At the r2SCAN, with faces that a learned potential relaxed and DFT didn't level, Sc3Fe2Si3 (Cmcm) shows a nanoparticle formation energy ΔEf at a size of 5 nm, using slab models relaxed only with a machine-learned interatomic potential of -0.421 eV per atom. At the r2SCAN+rVV10 level, Cu6Sn5 (C2/c, No. 15) shows a heat of formation of -0.01 eV per atom. In experiments on it, the formation enthalpy is -77.4 kJ/mol (η', 298 K).